Calculated properties

Bi_2/ML-MoTe₂ (ML = monolayer) (most favorable lying-down configuration) was studied in r2SCAN+rVV10, where its minimum intra-cluster Bi-Bi bond length equals 2.68 Å, its closest contact with a surface Te atom equals 3.66 Å, its net Bader charge of the cluster equals 0.06 e, its cluster-projected net spin moment, Hirshfeld scheme equals 0.0 μB and its energy to detach the cluster from the support with its shape held frozen (positive if bound) equals 0.45 eV.